Ga5AlAsSb5 [P3m1], neutral Ga vacancy (site 2 of 5), 36-atom cell
functional: r2SCAN meta-GGA
calculated highest occupied to lowest unoccupied eigenvalue gap: 0.000 eV

HfTi2SiO8 [P2, monoclinic], neutral titanium monovacancy (site 2 of 2), 24-atom cell, chemical potentials of the pure elements
functional: HSE06 hybrid DFT
remark: doubtful: it includes the strain energy of another functional's geometry
defect formation energy: 15.89 eV

LiH2N, neutral H vacancy in a sheet, 48-atom cell
functional: HSE06 hybrid DFT
calculated highest occupied to lowest unoccupied eigenvalue gap: 2.574 eV
total spin moment m_s of the cell: 1 μ_B

HfZr4NbN6 [P3m1, trigonal], selenium at the nitrogen position (site 6 of 6), substituted fraction x = 1/18
functional: TM
remark: doubtful: it includes the strain energy of another functional's geometry
ΔE_sub: 3.34 eV

Ti6TaAlC4 [P-6m2, hexagonal], neutral titanium monovacancy (site 1 of 3), 48-atom cell, chemical potentials of the pure elements
functional: r2SCAN meta-GGA
defect formation energy: 5.89 eV

ZrGe(001) surface [Pnma, orthorhombic], 8.1 Å thick layer
functional: DFT (PBEsol)
workfunction: 3.82 eV

W5Mo7 [P2/m, monoclinic], neutral molybdenum monovacancy (site 2 of 4), tungsten-rich, 24 atoms/cell
functional: r2SCAN meta-GGA
defect formation energy: 3.40 eV

La5SiTe4 [I4/m, tetragonal]
functional: DFT (PBEsol)
remark: without LO-TO splitting
highest phonon wavenumber at q = 0 (without LO–TO splitting): 249 1/cm

Ba2Mg3AlGe4 [P-4m2, tetragonal], neutral barium self-interstitial, 30-atom cell, chemical potentials of the pure elements
functional: HSE06 hybrid DFT
remark: doubtful: it includes the strain energy of another functional's geometry
defect formation energy: 3.60 eV

CoPt2 [P-62m], (10-10) surface, 12.6 Å film
functional: MEAM (force field)
E_surf: 1.82 J/m2

LaYBi(100) surface [P4/nmm, tetragonal], 6.9 Å thick layer
functional: r2SCAN meta-GGA
average nearest-neighbor distance: 3.276 angstrom
extent of the slab's atomic coordinates along the surface normal: 5.038 angstrom
separation of the closest pair of atoms: 3.203 angstrom

beta-HgS, antimony at the sulfur position, substituted fraction x = 1/16
functional: DFT (PBEsol)
ΔE_sub: 1.40 eV

Ca3Cu4Ga4 [I-43m], Pt substituting for Cu, 1 in 16
functional: HSE06 hybrid DFT
electronic density of states near the Fermi level (within about 0.4 eV): 0.374 states/eV per atom

Y2IrNiAl [Imm2], neutral Ni vacancy, 30-atom cell, from the pure elements
functional: DFT (PBEsol)
defect formation energy: 1.67 eV

ordered W0.2Mo0.8S2 [Cm, monoclinic], atomically thin sheet, 1-layer
functional: HSE12
VBM depth below vacuum: 6.47 eV

Zn3Si3WO12 [R3, rhombohedral], gallium at the zinc position, substituted fraction x = 1/6
functional: HSE06 hybrid DFT
a-axis lattice constant: 11.04 angstrom
c lattice constant: 7.399 angstrom
mean dopant-site bond length (CN = 4): 1.856 angstrom
change in average atomic volume: 0.004 %

Nb5W2Mo5 [C2/m, monoclinic]
functional: r2SCAN meta-GGA
a-axis lattice constant: 9.639 angstrom
unit cell dimension b: 4.534 angstrom
c lattice constant: 9.642 angstrom

ordered Hg2NI0.25Cl0.75 [P-3m1, trigonal]
functional: SOGGA
formation energy: 0.14 eV/atom

Sc3PtAu2In3 [P31m, trigonal], zinc at the indium position, substituted fraction x = 1/9
functional: r2SCAN meta-GGA
ΔE_sub: 0.38 eV

ZrFeSb(10-10) surface [P6_3mc, hexagonal], 11.2 Å thick layer
functional: HISS
calculated bandgap: 0.00 eV

Ti2CoAl(11-20) surface [R3m, rhombohedral], 7.1 Å thick layer
functional: r2SCAN meta-GGA
remark: doubtful
magnetic moment: 0.39 μB/atom

ordered Ge0.25Si0.75 [Cmcm, orthorhombic], at a (010) biaxial strain of +2.4%
functional: GLLB-SC
calculated largest E_g near the Fermi energy: 0.432 eV
calculated highest occupied to lowest unoccupied eigenvalue gap: 0.432 eV

Au2CuSn3 [C2/m, monoclinic]
functional: DFT (PBEsol)
frequency of the lowest Γ-point optical mode (negative values denote imaginary frequencies): 34.45 1/cm

KNaEuNbO5(100) surface [P4/nmm, tetragonal], 8.5 Å thick layer
functional: HSE06 hybrid DFT
maximum site-projected spin moment: 6.000 μ_B